DFT results

orthorhombic B4N3P (Pmm2, orthorhombic) by r2SCAN meta-GGA → computed bandgap energy 1.39 eV
Hf3ZrO8 (P-42m), +1.6% biaxial strain in the (001) plane by HSE06@PBE → computed bandgap energy 6.09 eV
tetragonal Sr3ZrTi2O9 (P4/mmm, tetragonal), biaxially strained by +2% in the (110) plane by GGA-PBE → computed bandgap energy 1.71 eV
half-Heusler TiPtSn by PBE0 → computed bandgap energy 2.00 eV